DFT results

1. monoclinic InHf5N4 (space group C2/m): DFT (r2SCAN) mean density of states in a window of roughly ±0.2 eV centred on EF 0.559 states/eV per atom